First-principles data

crystal, space group, case, theory, result, measured
Sc3AsO6, P-1, -, r²SCAN+rVV10, D_calc 3.79 g/cm3; E_hull (compound itself excluded from the hull) 41 meV per atom; cohesion energy 6.50 eV/atom, -
Ti3P-type SiTa3, -, non-spin-polarized, r²SCAN+rVV10, D_calc 14.22 g/cm3; cohesion energy 7.95 eV/atom; DOS at EF 0.496 per eV per atom, "SiTa3 (PTi3 type, P42/n): density = 14.11 g/cm³"
trigonal F4O3TaV, P3m1, -, r²SCAN, D_calc 4.41 g/cm3; E_hull (compound itself excluded from the hull) 16 meV per atom; cohesion energy 5.80 eV/atom, -
tetragonal Co3CuO4, P4_2/mmc, -, r²SCAN+U, D_calc 5.46 g/cm3; E_hull (compound itself excluded from the hull) 37 meV per atom, -
orthorhombic CN2Zn, Cmc2_1, -, r²SCAN+rVV10, D_calc 3.41 g/cm3; cohesion energy 4.90 eV/atom, -
monoclinic O3Ru, P2_1/c, -, r²SCAN+rVV10, D_calc 5.59 g/cm3; E_hull (compound itself excluded from the hull) 32 meV per atom; cohesion energy 4.73 eV/atom; DOS at EF 0.10 per eV per atom, -
monoclinic BeF6Mn, Cc, -, r²SCAN+U, D_calc 3.31 g/cm3; E_hull (compound itself excluded from the hull) 7 meV per atom, -
BaCo4N2, I-4m2, -, r²SCAN, D_calc 5.21 g/cm3; E_hull (compound itself excluded from the hull) 306 meV per atom; cohesion energy 4.35 eV/atom, -
La3O4F, R-3m, -, r²SCAN, D_calc 6.40 g/cm3; E_hull (compound itself excluded from the hull) 4 meV per atom; cohesion energy 6.86 eV/atom, -
orthorhombic CrO6Sn2, Pmn2_1, -, r²SCAN+U+rVV10, D_calc 6.38 g/cm3; E_hull (compound itself excluded from the hull) 47 meV per atom; DOS at EF 0.09 per eV per atom, -
tetragonal Mg2O4Si, I-4, -, r²SCAN, D_calc 2.70 g/cm3; E_hull (compound itself excluded from the hull) 156 meV per atom; cohesion energy 5.70 eV/atom, "Mg2O4Si (orthorhombic, Pnma): density = 3.21 g/cm³ (298 K)"
orthorhombic Be4N3Na, Cmcm, -, r²SCAN, D_calc 2.66 g/cm3; E_hull (compound itself excluded from the hull) -31 meV per atom; cohesion energy 4.90 eV/atom, -
trigonal B3Se, P-3m1, -, r²SCAN+rVV10, D_calc 3.40 g/cm3; E_hull (compound itself excluded from the hull) 159 meV per atom; cohesion energy 5.42 eV/atom, -
PdZrO3, P21/m, -, r²SCAN, D_calc 5.75 g/cm3; E_hull (compound itself excluded from the hull) 347 meV per atom; cohesion energy 5.79 eV/atom, -
rhombohedral Sn4Sr, R-3m, -, r²SCAN, D_calc 5.43 g/cm3; E_hull (compound itself excluded from the hull) 29 meV per atom; cohesion energy 3.30 eV/atom; DOS at EF 0.06 per eV per atom, -
orthorhombic Si3Ta4, Pbcm, -, r²SCAN, D_calc 12.08 g/cm3; E_hull (compound itself excluded from the hull) 53 meV per atom; cohesion energy 7.12 eV/atom; DOS at EF 0.27 per eV per atom, -
HfMnNiZn2Ge4, Amm2, -, r²SCAN, D_calc 7.38 g/cm3; E_hull (compound itself excluded from the hull) 57 meV per atom; cohesion energy 3.89 eV/atom; DOS at EF 0.19 per eV per atom, -
hexagonal CuMoO3, P-6m2, -, r²SCAN, D_calc 4.39 g/cm3; E_hull (compound itself excluded from the hull) 234 meV per atom; cohesion energy 5.04 eV/atom; DOS at EF 0.10 per eV per atom, -
cubic AcIrP, P2_13, -, r²SCAN, D_calc 11.26 g/cm3; E_hull (compound itself excluded from the hull) 1 meV per atom; cohesion energy 5.94 eV/atom; DOS at EF 0.47 per eV per atom, -
orthorhombic Ga4N5Y, Pca2_1, -, r²SCAN, D_calc 5.90 g/cm3; E_hull (compound itself excluded from the hull) 45 meV per atom; cohesion energy 4.81 eV/atom, -
Fe3ScRh2O9, P63/mcm, -, r²SCAN+U, D_calc 5.67 g/cm3; E_hull (compound itself excluded from the hull) 56 meV per atom, -
orthorhombic F4Fe2O, Pmma, -, r²SCAN+U, D_calc 4.03 g/cm3, -
Sr3HfO5, P2/c, -, r²SCAN, D_calc 6.05 g/cm3; E_hull (compound itself excluded from the hull) 44 meV per atom; cohesion energy 6.19 eV/atom, -
orthorhombic Fe2S4Zn, Pmn2_1, -, r²SCAN, D_calc 3.49 g/cm3; E_hull (compound itself excluded from the hull) 56 meV per atom; cohesion energy 3.85 eV/atom, -
monoclinic GeIn2PtS5, C2/m, -, r²SCAN+rVV10, D_calc 5.51 g/cm3; E_hull (compound itself excluded from the hull) 45 meV per atom; cohesion energy 4.06 eV/atom, -
SiTeS4, P-1, -, r²SCAN+rVV10, D_calc 2.87 g/cm3; E_hull (compound itself excluded from the hull) 101 meV per atom; cohesion energy 3.55 eV/atom, -
TiTa3C, P2/m, -, r²SCAN, D_calc 12.96 g/cm3; E_hull (compound itself excluded from the hull) 90 meV per atom; cohesion energy 7.59 eV/atom; DOS at EF 0.82 per eV per atom, -
monoclinic C3Ca2Mn2, C2/m, -, r²SCAN, D_calc 4.07 g/cm3; E_hull (compound itself excluded from the hull) 109 meV per atom; cohesion energy 4.87 eV/atom; DOS at EF 0.34 per eV per atom, -
triclinic MoNa4Se5, P-1, -, r²SCAN, D_calc 3.32 g/cm3; E_hull (compound itself excluded from the hull) 114 meV per atom; cohesion energy 3.15 eV/atom; DOS at EF 0.19 per eV per atom, -
Al2Te3, C2/m, no spin, r²SCAN+rVV10, D_calc 4.36 g/cm3; cohesion energy 3.50 eV/atom, "Al2Te3 (phase not stated): density = 4.54 g/cm³, cohesive energy = 3.36 eV per atom (heats of formation)"
orthorhombic Bi2CaO6Si, Cmc2_1, -, r²SCAN+rVV10, D_calc 6.81 g/cm3; E_hull (compound itself excluded from the hull) 12 meV per atom; cohesion energy 5.25 eV/atom, -
tetragonal H16Mg3Mn2, P-4, -, r²SCAN, D_calc 2.14 g/cm3; E_hull (compound itself excluded from the hull) 70 meV per atom; cohesion energy 2.42 eV/atom, -